{"formula": "non-crystalline SiO2 with 4.1 surface OH groups per square nanometer", "case": "tetraisopropoxohafnium adsorbed on a full inhibitor layer of (dimethylamino)trimethylsilane (bound by SiMe3(NMe2) + H* → SiC3H9* + C2H7N; 2.8 per nm²), 1.45 nm² cell", "xc": "transition-state theory on r2SCAN+rVV10", "remark": "not checked against measurements; one patch of a glass that a learned potential made; the slab has a lower form; with estimated vibrations", "activation energy for molecular desorption from the Arrhenius equation at 250 °C [eV]": 0.71, "log10 of the pre-exponential factor for molecular desorption in s⁻¹ at 250 °C": 19.9, "log10 of the first-order rate constant for molecular desorption in s⁻¹ at 150 °C": 11.3, "log10 of the first-order rate constant for molecular desorption in s⁻¹ at 250 °C": 13.0}